Calculated properties

When Mg2RhGe2 [C2/m, no. 12] is calculated with r2SCAN meta-GGA, the magnetic moment per atom is 0.00 μB/atom.
We ran r²SCAN+rVV10 on NaSbSe2 [R-3m] and found that its magnetic moment per atom is 0.00 μB/atom.
When thallium cyanamide [P-1, no. 2] is calculated with r²SCAN+rVV10, the magnetic moment per atom is 0.00 μB/atom.
When Ti5GeSi2 [Cmcm, no. 63] is calculated with r2SCAN meta-GGA, the magnetic moment per atom is 0.00 μB/atom.
When CsYW2O8 [C2/c, no. 15] is calculated with r2SCAN meta-GGA, the magnetic moment per atom is 0.00 μB/atom.
When Nb2ReOs [Fm-3m, no. 225] is calculated with r2SCAN meta-GGA, the magnetic moment per atom is 0.00 μB/atom.
When Cu2InGaSe4 [I-4] is calculated with HSE06 hybrid DFT, the magnetic moment per atom is 0.00 μB/atom.
When ZnZrNb2O8 [P2] is calculated with r²SCAN+rVV10, the magnetic moment per atom is 0.00 μB/atom.
We ran HSEsol on Cu16OsMo7O32 [P1, no. 1] (remark: the magnetic order is undecided) and found that its magnetic moment per atom is 0.04 μB/atom.
When Mg3WO6 [P21/c] is calculated with r2SCAN meta-GGA, the magnetic moment per atom is 0.00 μB/atom.
We ran r2SCAN meta-GGA on TlIn2GaSe4 [I222] and found that its magnetic moment per atom is 0.00 μB/atom.
When rocksalt scandium monocarbide is calculated with r2SCAN meta-GGA, the magnetic moment per atom is 0.00 μB/atom.
When Sr5Bi3O [I4/mcm] is calculated with r2SCAN meta-GGA, the magnetic moment per atom is 0.00 μB/atom.
When FeTi16Sn3O40 [P1, no. 1] is calculated with HSEsol (remark: the magnetic order is undecided), the magnetic moment per atom is 0.07 μB/atom.
When SrCa3Ni4(SO4)8 [C2, no. 5] is calculated with HSEsol (remark: the magnetic order is undecided), the magnetic moment per atom is 0.00 μB/atom.
We ran r2SCAN meta-GGA on Sr2PdZn [R3m] and found that its magnetic moment per atom is 0.00 μB/atom.